In2AlP2As [Cm] by PBEsol => formation enthalpy -0.31 eV atom⁻¹
Cd4SSe2Te [P-4m2] by PBEsol+D3(BJ)-ATM => volume per atom 27.8 A^3/atom
TaW2 [Cmcm] by PBEsol => calculated band gap 0.00 eV
Ga4B2As3Sb3 [P3m1], +1.5% biaxial strain in the (0001) plane by rSCAN (remark: doubtful: the cell isn't fully relaxed) => volume per atom 23.3 A^3/atom
La2CuO2 [I4/mmm] by SevenNet-l3i5 (machine-learned potential) => incompressibility 55 GPa
NiAu4Cd [P4/mmm] by PBEsol => volume per atom 16.2 A^3/atom
TiNbPd4 [Cmmm] by SOGGA (remark: doubtful: the cell and its end members may not have kept one structure) => NbPd2–TiPd2 mixing energy (I4/mmm endmembers as reference) -13.46 meV atom⁻¹
Ag2GaBO4 [I-4], +1.5% biaxial strain in the (001) plane by PBEsol+D3 => volume per atom 11.1 A^3/atom
HfTi2SiO8 [Cmm2], at 3 GPa by HSE06 => distance from Ti to its farthest first-shell neighbor 2.028 Å, ΔV/V0 -1.189 %
Ag4TiSe4 [I-42m] by TASK => reciprocal of the direction-averaged inverse hole effective mass 1.252 m_e
CdSn2Se2Te [P3m1] by PBEsol => calculated band gap 0.00 eV
SiSn [Pmma], +3.6% biaxial strain in the (001) plane by r2SCAN => lattice parameter a 4.335 Å, unit cell dimension b 4.412 Å, lattice parameter c 5.869 Å, calculated density 4.343 g/cm^3, mean nearest-neighbor separation 2.563 Å, d_min(Si–first shell) 2.490 Å
SrTiO3 [R-3], -1.5% biaxial strain in the (10-10) plane by PET-OMAD-S+D3(BJ) (machine-learned potential) => elastic strain energy 3.554 meV atom⁻¹, mean in-plane normal stress in the tension-positive convention -3.083 GPa
NbLiCu4 [F-43m] by PET-OMat-S (machine-learned potential) => Voigt–Reuss–Hill shear modulus 49.01 GPa, E_VRH 128.5 GPa, C11 161.1 GPa, C12 88.99 GPa, C44 60.23 GPa, Poisson's ratio (Voigt–Reuss–Hill average) 0.310
Hg2Cd4TeSSe4 [Cm] by PET-OMat-S (machine-learned potential) => isotropic aggregate VS 1.540 km/s, Debye characteristic temperature from elastic data 164.9 K
Hg4TeSe3 [Pm] by PET-OMat-S+D3(BJ) (machine-learned potential) => Voigt–Reuss–Hill shear modulus 7.19 GPa, E_VRH 19.47 GPa, highest Γ-point phonon frequency of the simulation cell 177.7 cm-1, HgSe–HgTe mixing energy (Pnma endmembers as reference) 5.541 meV atom⁻¹, Poisson's ratio (Voigt–Reuss–Hill average) 0.353